First-principles data

r2SCAN predicts that Mg3 O1 Si1 (space group No. 221) has a formation enthalpy of -1.14 eV per atom. rSCAN gives C2 Ga1 Ni1 V4 (space group No. 187) a formation enthalpy of -0.50 eV per atom. RPA@r2SCAN predicts that Ge1 Li1 N1 O1 (space group No. 59) (remark: doubtful: it includes the strain energy of another functional's geometry) has a formation enthalpy of -1.13 eV per atom. In experiments on SnCl2 (Pnma), the formation enthalpy is -325.1 kJ/mol (298 K). r2SCAN+rVV10 gives cotunnite-type SnCl2 (space group Pnma) (started as P21/c) a formation enthalpy of -1.20 eV per atom. LAK gives Si5 Sn1 (space group No. 156) (remark: doubtful: it includes the strain energy of another functional's geometry) a formation enthalpy of 0.16 eV per atom. PET-OMAD-S (machine-learned potential) gives NbAl6 (space group C2/m) a formation enthalpy of -0.12 eV per atom. PBEsol predicts that Cd2 S3 Se1 Sn2 (space group No. 139) has a formation enthalpy of -0.46 eV per atom. r2SCAN gives Co1 Ga1 Hf1 Pd1 (space group No. 216) a formation enthalpy of -0.57 eV per atom.